Simulation summary

AuVTi$_2$ [No. 123], Pt atom occupying an Au lattice site, 1-in-8 replacement; r²SCAN+rVV10; substitution energy: -1.15 eV
AlTi [No. 156], Hf atom occupying a Ti lattice site (site 1 of 5), 1-in-20 replacement; r²SCAN; substitution energy: 0.24 eV
Al2PAs [P1], Sb substituting for As (site 4 of 4), 1 in 8; MACE-MPA-0 (machine-learned potential); substitution energy: 0.94 eV
AgCNS [No. 58], Cu atom occupying an Ag lattice site, 1-in-8 replacement; HSE; substitution energy: -0.23 eV